Simulation summary

NbFe6Ge6 (space group No. 191) was studied in LDA (VWN), where its magnetic moment equals 0.59 μB/atom.
Within r2SCAN, TaVS5 (space group No. 25) (P = 9 GPa) is found to have a magnetic moment of 0.02 μB/atom.
Within revTPSS, MnPd (space group No. 221) (remark: not the ground state) is found to have a magnetic moment of 2.26 μB/atom.
MnCr2TiO6 (space group No. 146) was studied in PBE, where its magnetic moment equals 0.10 μB/atom.
Ti3Ga (space group No. 225) was studied in PBEsol, where its magnetic moment equals 0.34 μB/atom.
Within rev-vdW-DF2, CrNbS2Se2 (space group No. 10) (uniaxial strain ∥ [010]: +2.4%) is found to have a magnetic moment of 0.42 μB/atom.
MnFePd3Ni3 (space group No. 38) ((001) in-plane biaxial strain of +3%) was studied in r2SCAN, where its magnetic moment equals 1.31 μB/atom.
Within PBE+D3(BJ), CrVS4 (space group P-6m2) (+0.75% biaxial strain in the (0001) plane) is found to have a magnetic moment of 0.11 μB/atom.
A two-dimensional (2D) nanosheet of PtTaVS6 was studied in LDA, where its magnetic moment equals 0.22 μB/atom.
Within PBE, yttrium orthoferrite (space group No. 161) is found to have a magnetic moment of 0.00 μB/atom.
Within PBEsol+U, vanadium monoxide (space group No. 166) (uniaxial strain ∥ [0001]: -0.5%) is found to have a magnetic moment of 0.00 μB/atom.
CoNiAl2 (space group Pmn21) (on the lattice of CoNiSi2) was studied in BLYP, where its magnetic moment equals 0.00 μB/atom.
Within BLYP, Ca2CdNiO6 (space group No. 123) (lattice fixed to that of Ca2CuNiO6) is found to have a magnetic moment of 0.06 μB/atom.
TiTaO4 (space group Cmmm) was studied in HSEsol, where its magnetic moment equals 0.16 μB/atom.
Cu2ZnSnO4 (space group No. 164) was studied in LDA+U, where its magnetic moment equals 0.00 μB/atom.
LiGd2ZnIn2 (space group No. 187) was studied in PBE, where its magnetic moment equals 2.52 μB/atom.
SrInMnO4 (space group No. 107) was studied in r2SCAN (remark: not the ground state), where its magnetic moment equals 0.56 μB/atom.
AuNi3 (space group No. 166) was studied in WC, where its magnetic moment equals 0.43 μB/atom. In the lab, Ni0.75Au0.25 (alloy, Fm-3m) shows a saturation moment per atom of 0.32 μB (quenched solid solution, from saturation magnetisation extrapolated to 0 K).
Within PBE+U, K2Ti4Cr2O13 (space group No. 12) is found to have a magnetic moment of 0.19 μB/atom.
Within AM05, barium monoferrite (BaFe2S4) is found to have a magnetic moment of 0.00 μB/atom.
Within AM05, Fe5Co3 (space group No. 229) is found to have a magnetic moment of 2.30 μB/atom.
chromium ferrite (space group No. 74) was studied in r2SCAN, where its magnetic moment equals 0.47 μB/atom. In the lab, Fe2CrO4 (spinel, Fd-3m) shows a saturation moment per atom of 0.292 μB (10 K).
Within PBEsol, MnRu6Al (space group P4/mmm) (on the lattice of MnNi6Al) is found to have a magnetic moment of 0.08 μB/atom.
Within vdW-DF2, Fe5Pt2Ni4Ag (space group No. 25) (+2.25% shear deformation between [010] and [001]) is found to have a magnetic moment of 1.39 μB/atom.